Calculations on PrYbSe3 (Cmcm) (at 600 K) with r2SCAN+rVV10 yield a lattice thermal conductivity along the a axis within a single 100 nm grain of 1.3 W/(m·K), a lattice thermal conductivity along the b axis within a single 100 nm grain of 0.64 W/(m·K) and a grain-interior phonon thermal conductivity parallel to c at 100 nm grain size of 0.74 W/(m·K).
With r2SCAN, we obtain for Zr$_5$ZnSb$_3$ (P6$_3$/mcm) an average frequency weighted by the Zr partial VDOS of 162 cm^-1, an average frequency weighted by the Zn partial VDOS of 169 cm^-1 and an average frequency weighted by the Sb partial VDOS of 137 cm^-1.